Simulation summary

Crystal, Case, Theory, Remark, Isotropic part of the ²⁹Si hyperfine tensor [MHz], ²⁹Si anisotropic hyperfine parameter b (with A∥ = a + 2b) [MHz]
diamond cubic silicon, "substitutional Ti (TiSi), charge -1, spin 1/2, about D2d symmetry, nucleus: Si with 4 Si at 2.34 to 2.36 Å, 3.87 Å from the atom with the most spin, mean of 4 alike", HSE, sensitive to the k-mesh; the isotropic part lacks core polarization, -0.99, -0.15
4H-silicon carbide, "As dopant on a Si site paired with a N dopant on a C site (AsSi–NC), 4H polytype, charge +1, spin 1/2, on the hexagonal site of C and the quasi-cubic site of Si, about Cs symmetry, nucleus: Si with 4 C at 1.88 Å, 3.03 Å from the atom with the most spin", DD-PBE0 on HSE06 geometries, the isotropic part lacks core polarization, -18.0, -1.84
beta-silicon nitride, "Ge dopant on a Si site (GeSi), charge -1, spin 1/2, about Cs symmetry, nucleus: Si with 4 N at 1.70 to 1.75 Å, 3.15 Å from the atom with the most spin", HSE, this charge is never the stable one; the isotropic part lacks core polarization, -20.7, -1.12
α-quartz silicon dioxide, "F dopant on an O site paired with a Ge dopant on a Si site (FO–GeSi), charge 0, spin 1/2, about C1 symmetry, nucleus: Si with 4 O at 1.61 to 1.62 Å, 2.98 Å from the atom with the most spin", DD-PBE0 on HSE06 geometries, the isotropic part lacks core polarization, 5.15, 0.40